r2SCAN gives ZrBeSi (#194) a volumetric mass density of 4.89 g cm⁻³, a decomposition energy (negative if stable) of -106 meV/atom and a DOS at the Fermi level of 0.14 per eV per atom. Measurements on it find a density of 4.95 g/cm³ (filled NiAs type, X-ray diffraction).
r²SCAN+rVV10 gives BiBO3 (R-3c) a volumetric mass density of 6.89 g cm⁻³, a decomposition energy (negative if stable) of 33 meV/atom and a cohesion energy of 5.49 eV/atom.
r2SCAN gives W23Si44Bi8As2 (#123) a volumetric mass density of 10.02 g cm⁻³, a decomposition energy (negative if stable) of 23 meV/atom, a cohesion energy of 5.61 eV/atom and a DOS at the Fermi level of 0.16 per eV per atom.
r2SCAN predicts that CaY2S3 (#194) has a volumetric mass density of 3.98 g cm⁻³, a decomposition energy (negative if stable) of 58 meV/atom, a cohesion energy of 5.47 eV/atom and a DOS at the Fermi level of 0.27 per eV per atom.
PBEsol predicts that Y4BS3 (#221) has a volumetric mass density of 4.83 g cm⁻³, a decomposition energy (negative if stable) of 54 meV/atom and a DOS at the Fermi level of 0.24 per eV per atom.
r2SCAN gives ordered ZnHf0.5Ti0.5N2 (#6) a volumetric mass density of 7.55 g cm⁻³, a decomposition energy (negative if stable) of 33 meV/atom and a cohesion energy of 5.23 eV/atom.
r2SCAN predicts that wurtzite magnesium sulfide has a volumetric mass density of 2.07 g cm⁻³, a decomposition energy (negative if stable) of 20 meV/atom and a cohesion energy of 3.98 eV/atom. Experimentally, MgS (Fm-3m) has a cohesive energy of 739 kJ/mol (heats of formation). Experimentally, MgS (cubic, Fm-3m) has a density of 2.68 g/cm³ (theoretical density).
r2SCAN predicts that ordered Hf0.375Zr0.5Ti0.125O2 (#119) has a volumetric mass density of 7.59 g cm⁻³, a decomposition energy (negative if stable) of 42 meV/atom and a cohesion energy of 7.50 eV/atom.
r²SCAN+U gives GaV2O4F (C2/m) a volumetric mass density of 4.24 g cm⁻³ and a decomposition energy (negative if stable) of 23 meV/atom.
r²SCAN+rVV10 gives silicon diselenide (#122) a volumetric mass density of 4.03 g cm⁻³, a decomposition energy (negative if stable) of -500 meV/atom and a cohesion energy of 3.91 eV/atom. In the lab, SiSe2 (Ibam) shows a density of 3.65 g/cm³. In the lab, SiSe2 (phase not stated) shows a cohesive energy of 3.61 eV per atom (heats of formation).
r2SCAN gives Pt3Si2 (P21/m) a volumetric mass density of 14.20 g cm⁻³, a decomposition energy (negative if stable) of 166 meV/atom, a cohesion energy of 5.83 eV/atom and a DOS at the Fermi level of 0.23 per eV per atom.
r2SCAN predicts that Ba6IrSb (#146) has a volumetric mass density of 4.11 g cm⁻³, a decomposition energy (negative if stable) of 115 meV/atom, a cohesion energy of 3.18 eV/atom and a DOS at the Fermi level of 0.56 per eV per atom.